Computed values

At the r²SCAN level, CaMg2Rh in Cmcm shows a real permittivity ε′ at 633 nm of -8.8 and an ε″(633 nm) of 13.
At the r²SCAN level, PdRhTe3 in Cmc2_1, No. 36 shows a real permittivity ε′ at 633 nm of 3.9 and an ε″(633 nm) of 18.
According to r²SCAN, BaAgAl2 in Cmcm, No. 63 has a real permittivity ε′ at 633 nm of 0.38 and an ε″(633 nm) of 17.
At the r²SCAN level, YSc2Cu2Ga2 in R-3m shows a real permittivity ε′ at 633 nm of -0.21 and an ε″(633 nm) of 17.